Simulation summary

| Formula | Symmetry | Functional | Absorption cross section per unit volume of a small sphere in water from 400 to 700 nm [μm²/μm³] | Absorption cross section per unit volume of a small sphere in water from 700 to 1350 nm [μm²/μm³] |
|---|---|---|---|---|
| hexagonal SnNb₃O₆ | P6₃/mcm | r2SCAN | 5.1 | 1.3 |
| tetragonal NbVW₄ | P4/mmm | r2SCAN | 11 | 4.2 |
| tetragonal Pt₃Sb | I4/mmm | r2SCAN | 8.4 | 1.9 |
| cubic Sc₆ZrS₈ | Fm3̄m | r2SCAN | 34 | 12 |
| cubic NiHf₂S₄ | Fd3̄m | r2SCAN | 19 | 6.7 |
| Zr3Ni2AuZn3 | P-62m | r2SCAN | 13 | 4.9 |
| Zr2MnOs3 | R-3m | r2SCAN | 11 | 3.3 |
| MgRh2Sn2 | P4/mbm | r2SCAN | 17 | 5.9 |